DFT results

Task: estimate the MACE-MPA-0 (machine-learned potential) result for Sc2PdAl3 in R-3m.
Answer: G_Hill 60.45 GPa, Young's modulus E in the Hill approximation 151.8 GPa, stiffness matrix element C11 183.3 GPa, stiffness matrix element C12 64.90 GPa, stiffness matrix element C13 63.31 GPa and stiffness matrix element C33 180.9 GPa

Q: What does rSCAN give for La4SiSeS2 in P2/m, no. 10 (remark: doubtful: it includes the strain energy of another functional's geometry)?
A: The ΔEf is -2.02 eV/atom.